## Ge7C (space group P3m1)
PBEsol results
average volume per atom: 20 Å³ per atom